Simulation summary

Cl solute at the bcc Mo Σ5 (001) twist grain boundary (energetically preferred site, 0.99 nm² of boundary area per solute atom) was studied in r²SCAN, where its shortest Cl-Mo distance from the solute equals 2.35 Å, its Bader charge of solute Cl equals -0.99 e and its volume of the Voronoi polyhedron around the Cl solute equals 13.1 Å^3.